First-principles data

aqueous [NiF4(H2O)2]²⁻, distorted octahedral, triplet by ωB97M-V/SMD//B3LYP-D4 with no outer waters (remark: a species may have a lower form) -> minimum Ni–F Wiberg bond order 0.16, largest Wiberg index of any bond between nickel and fluorine 0.21, Wiberg bond index between nickel and the aqua ligand 0.10